First-principles data

Formula & Case & Method & Remark & Result \\
\hline
gaseous SiF2(OiPr) & name: difluoro(isopropoxo)silicon & ωB97X-D3(BJ) & - & Si partial atomic charge (Hirshfeld) 0.48 e; lowest Hirshfeld partial charge on any F atom -0.20 e; most positive Hirshfeld charge on a single F atom -0.19 e; net charge on the O-i-Pr group from Hirshfeld population analysis -0.08 e; Hirshfeld spin density on Si 0.75; Hirshfeld spin population on each F atom 0.07 \\
gaseous Si(OMe)3(OiPr) & name: isopropoxytrimethoxysilane & ωB97X-D3(BJ) & - & Si partial atomic charge (Hirshfeld) 0.55 e; net charge of each methoxo ligand from Hirshfeld analysis -0.14 e; net charge on the O-i-Pr group from Hirshfeld population analysis -0.13 e \\
gaseous SiHBr3 & name: tribromosilane & ωB97X-D3(BJ) & - & Si partial atomic charge (Hirshfeld) 0.28 e; H partial atomic charge (Hirshfeld) -0.05 e; q$_{Hirshfeld}$ per Br atom -0.08 e \\
gaseous SiS & name: silicon monosulfide & ωB97X-D3(BJ) & - & Si partial atomic charge (Hirshfeld) 0.25 e; S partial atomic charge (Hirshfeld) -0.25 e \\
gaseous SiBr2I⁺ & singlet, cation of: dibromoiodosilyl radical & ωB97X-D3(BJ) & - & Si partial atomic charge (Hirshfeld) 0.43 e; q$_{Hirshfeld}$ per Br atom 0.15 e; I partial atomic charge (Hirshfeld) 0.27 e \\
gaseous Si(allyl)F3 & name: (allyl)trifluorosilane & ωB97X-D3(BJ) & - & Si partial atomic charge (Hirshfeld) 0.59 e; net Hirshfeld charge on the allyl ligand -0.03 e; q$_{Hirshfeld}$ per F atom -0.18 e \\
gaseous SiH(OMe)2 & name: hydridodimethoxosilicon & ωB97X-D3(BJ) & - & Si partial atomic charge (Hirshfeld) 0.36 e; q$_{Hirshfeld}$(terminal H on central Si) -0.07 e; least positive Hirshfeld partial charge on a methoxide ligand -0.15 e; maximum Hirshfeld charge among the OMe ligands -0.14 e; Hirshfeld spin density on Si 0.70; Hirshfeld spin density on the terminal H of the central Si atom 0.09 \\
gaseous SiH(NH2)⁻ & doublet, anion of: amidohydridosilicon & ωB97X-D3(BJ) & more diffuse functions might bind the anion more; the ion is at best metastable & Si partial atomic charge (Hirshfeld) -0.55 e; q$_{Hirshfeld}$(terminal H on central Si) -0.18 e; sum of Hirshfeld atomic charges in the amido ligand -0.28 e; Hirshfeld spin density on Si 0.85; Hirshfeld spin density on the terminal H of the central Si atom 0.04; Hirshfeld spin density on the amido ligand 0.11 \\
gaseous SiEt(NMe2)2⁻ & singlet, anion of: bis(dimethylamido)(ethyl)silicon & ωB97X-D3(BJ) & - & Si partial atomic charge (Hirshfeld) -0.03 e; Hirshfeld charge on the ethyl group -0.29 e; least positive Hirshfeld partial charge on a dimethylamido (NMe2) ligand -0.35 e; highest Hirshfeld charge on an NMe2 ligand -0.33 e \\
gaseous SiMe(SH)⁺ & doublet, cation of: methyl(sulfanyl)silicon & ωB97X-D3(BJ) & - & Si partial atomic charge (Hirshfeld) 0.62 e; net Hirshfeld charge on the Me ligand 0.15 e; Hirshfeld charge on the SH ligand 0.23 e; Hirshfeld spin density on Si 0.71; Hirshfeld spin population of the methyl group 0.15; Hirshfeld spin population on the sulfanyl ligand 0.14 \\
gaseous SiF3(NCO) & name: trifluoro(isocyanato)silane & ωB97X-D3(BJ) & - & Si partial atomic charge (Hirshfeld) 0.67 e; q$_{Hirshfeld}$ per F atom -0.17 e; Hirshfeld charge on the isocyanato ligand -0.14 e \\
gaseous SiH3F⁺ & doublet, in loosely held pieces, cation of: fluorosilane & ωB97X-D3(BJ) & - & Si partial atomic charge (Hirshfeld) 0.80 e; lowest Hirshfeld partial charge on any H atom 0.05 e; most positive Hirshfeld charge on a single H atom 0.13 e; F partial atomic charge (Hirshfeld) -0.10 e; Hirshfeld spin density on Si 0.74; lowest Hirshfeld spin population among the hydrogen atoms 0.02 \\
gaseous SiMe3(Me-amd) & name: (N,N'-dimethylacetamidinato)trimethylsilane & ωB97X-D3(BJ) & - & Si partial atomic charge (Hirshfeld) 0.42 e; minimum Hirshfeld partial charge on any one CH3 ligand -0.11 e; q$_{max}$ (Hirshfeld, single CH3 ligand) -0.10 e; Hirshfeld charge on the N,N'-dimethylacetamidinato ligand -0.11 e \\
gaseous SiH3(OPh) & name: (phenoxy)silane & ωB97X-D3(BJ) & - & Si partial atomic charge (Hirshfeld) 0.39 e; partial charge (Hirshfeld) per terminal H on the central Si -0.08 e; Hirshfeld charge on the phenoxo ligand -0.17 e \\
gaseous SiBr(OMe)2 & name: bromodimethoxosilicon & ωB97X-D3(BJ) & - & Si partial atomic charge (Hirshfeld) 0.38 e; Br partial atomic charge (Hirshfeld) -0.13 e; net charge of each methoxo ligand from Hirshfeld analysis -0.13 e; Hirshfeld spin density on Si 0.66; Hirshfeld spin density on Br 0.15; Hirshfeld spin population on each methoxy ligand 0.1 \\
gaseous SiCl2(py) & name: dichloro(pyridine)silicon & ωB97X-D3(BJ) & - & Si partial atomic charge (Hirshfeld) 0.09 e; q$_{Hirshfeld}$ per Cl atom -0.22 e; Hirshfeld charge on the pyridine ligand 0.35 e \\